Computed values

Formula  System  Theory  Remark  15 eV total electron ionisation (EI) cross-section [Å²]  20 eV total electron ionisation (EI) cross-section [Å²]  30 eV total electron ionisation (EI) cross-section [Å²]  50 eV total electron ionisation (EI) cross-section [Å²]  70 eV total electron ionisation (EI) cross-section [Å²]  100 eV total electron ionisation (EI) cross-section [Å²]
gaseous AlF2Cl  name: chlorodifluoroaluminium  binary-encounter-Bethe (BEB) theory on G0W0 levels//ωB97X-D3(BJ)  not checked against measurements  0.335  1.83  4.33  6.67  7.41  7.51
gaseous TiF4(OH2)  name: aquatetrafluorotitanium  binary-encounter-Bethe (BEB) theory on G0W0 levels//ωB97X-D3(BJ)  not checked against measurements  0.0549  1.64  4.76  8.09  9.57  10.3
gaseous PdF3  name: palladium trifluoride  binary-encounter-Bethe (BEB) theory on G0W0 levels//ωB97X-D3(BJ)  not checked against measurements  0.248  1.72  4.36  7.06  8.16  8.66
gaseous GeH4  name: germane  binary-encounter-Bethe (BEB) theory on G0W0 levels//ωB97X-D3(BJ)  not checked against measurements  0.820  2.29  4.17  5.25  5.24  4.83
gaseous i-C3F7OCH3  name: heptafluoroisopropyl methyl ether  binary-encounter-Bethe (BEB) theory on G0W0 levels//ωB97X-D3(BJ)  not checked against measurements  0.259  2.09  7.05  12.8  15.3  16.5